Crystal & Symmetry & Method & Theoretical direct band gap [eV] \\
\hline
La2Hf2O7 & C2/m & hybrid DFT (HSE06) & 5.843 \\